First-principles data

When CsSm(CO₃)₂ in C2/c, #15 is calculated with r²SCAN, the ΔH_f is -2.30 eV per atom.

When a random alloy of NiSi0.75Ge0.25 in Pnma is calculated with r²SCAN, the ΔH_f is -0.41 eV per atom.

When a disordered solid solution of In₀.₇₅Ga₁.₂₅O₃ in R3̄c, #167 is calculated with r²SCAN, the ΔH_f is -1.94 eV per atom.

When PrErH₂Cl₄ in P6̄m2, #187 is calculated with r²SCAN+rVV10, the ΔH_f is -2.08 eV per atom.

When MnCrS₄ in P2/m, #10 is calculated with r²SCAN+rVV10, the ΔH_f is -0.79 eV per atom.

We ran r²SCAN on La₃CrWO₆S₃ in P6₃/m, #176 and found that its ΔH_f is -2.82 eV per atom.

We ran r²SCAN on Y₄Zr₃O₁₂ in P1, #1 and found that its ΔH_f is -3.84 eV per atom.

We ran r²SCAN on lanthanum tantalate (LaTaO₄) in Cmc2₁, #36 and found that its ΔH_f is -3.52 eV per atom.

When Al₁₇O₂₁N₃ in P1, #1 is calculated with r²SCAN, the ΔH_f is -3.01 eV per atom.

When a disordered solid solution of Cu₃Sb₀.₂₅As₀.₇₅S₄ in I4̄2m, #121 is calculated with r²SCAN, the ΔH_f is -0.29 eV per atom.

We ran r²SCAN on parsonsite (Pb₂UO₂(PO₄)₂) and found that its ΔH_f is -2.48 eV per atom.

We ran r²SCAN on Fr₂Zn₅(HPO₄)₆·4H₂O in P1̄, #2 and found that its ΔH_f is -1.80 eV per atom.